With r2SCAN, we obtain for Ag_In in B2 PdIn (1 in 16) a substitution energy of 0.30 eV.